vdW-DF3-opt2 run on tetragonal Ti₅ZnAl₄ [P4/mmm] finished: formation enthalpy = -0.38 eV/atom